First-principles data

When a surface Mo atom (bonded to H and 10 Mo; level with the adsorbate-free surface's top heavy atom; one of 4 alike) beside the adsorbed product of the step SiH3* → SiH2* + H* (earlier: SiH4 dissociates at its bond to H) on Mo(110) (clean surface) (coverage 0.89 per nm²) is calculated with r²SCAN on r²SCAN+rVV10 geometries (remark: the product may have lower forms), the Bader charge of Mo (ground state) is 0.08 e, the Bader charge of Mo (with the core hole, counting its charge) is -0.36 e and the range of the initial-state Mo 3d5/2 shifts over the like atoms (highest less lowest) is 0.06 eV.